Calculated properties

We ran r2SCAN+rVV10 on the (100) surface of BaRuP (P4/nmm, no. 129) (film thickness 6.0 Å) and found that its E_vac − EF is 2.91 eV. When the (001) surface of CaAuAl2 (Cmcm, no. 63) (film thickness 7.0 Å) is calculated with r²SCAN, the E_vac − EF is 4.02 eV. We ran HSE on the (100) surface of ScRu4Sn3 (I4/mmm, no. 139) (film thickness 6.7 Å) and found that its E_vac − EF is 4.47 eV. We ran rev-vdW-DF2 on the (100) surface of YIr4Ge6 (I-42m) (9.9 Å film) and found that its E_vac − EF is 4.79 eV. We ran AM05 on the (010) surface of HfIn2 (Cmmm, no. 65) (film thickness 20.2 Å) and found that its E_vac − EF is 3.66 eV. We ran HSE on Ag_Pb in a sheet of PbFAt (1 out of 8) (remark: doubtful) and found that its E_vac − EF is 5.98 eV. When the (010) surface of Au2Ag6Sb (Immm, no. 71) (film thickness 13.0 Å) is calculated with WC, the E_vac − EF is 4.05 eV. We ran WC on a film with its surfaces parallel to the (001) planes of Pt4NiCu4 (approximately 7 Å thick, indexed in the ordered unit cell, with Ag on the outermost Cu sites) and found that its E_vac − EF is 4.92 eV. We ran GGA-PBEsol on the (110) surface of VCrRuGa (F-43m, no. 216) (film thickness 4.2 Å) (remark: doubtful) and found that its E_vac − EF is 4.70 eV. When the (10-11) surface of Nb3W2Mo2 (R-3m) (3.8 Å film) is calculated with HSE, the E_vac − EF is 4.03 eV. When the (010) surface of SrCaAuZn (Amm2) (8.6 Å film) is calculated with MVS, the E_vac − EF is 2.97 eV. When the (101) surface of Ca4Mg (I4/m) (11.1 Å film) is calculated with HSE, the E_vac − EF is 2.73 eV. When the (101) surface of AuPb3 (I-42m) (8.0 Å film) is calculated with r²SCAN, the E_vac − EF is 3.75 eV. When a (001) film of Pd2Ni (about 12 Å thick ({110} on the underlying cubic axes), with Rh for the outermost Pd) is calculated with DFT-LDA, the E_vac − EF is 4.67 eV. We ran GGA-PBEsol on the (100) surface of Ni8SnAs2 (P-1, no. 2) (film thickness 4.1 Å) and found that its E_vac − EF is 4.69 eV. When the (100) surface of SrIr2SnSb (P4/nmm, no. 129) (film thickness 4.4 Å) is calculated with HSE, the E_vac − EF is 3.72 eV.